r2SCAN+rVV10 run on Cu2Sn3SiN4 [P-421m] finished: ΔHf = -0.21 eV per atom
r²SCAN run on MoFe3Al6Si2 [P4/mmm], spin-unpolarized finished: density = 5.22 g/cc, cohesive energy = 4.46 eV per atom, density of states at the Fermi energy = 0.392 per eV per atom